Calculated properties

* C₆H₂₈N₆S₆Si₂ in P-1, no. 2: PBEsol GH 7.26 GPa, polycrystalline Young's modulus (Hill) 19.09 GPa, Poisson's ratio (Voigt–Reuss–Hill average) 0.315, longitudinal sound velocity vl (polycrystalline) 4.277 km s⁻¹, transverse acoustic velocity vT in polycrystalline form 2.222 km s⁻¹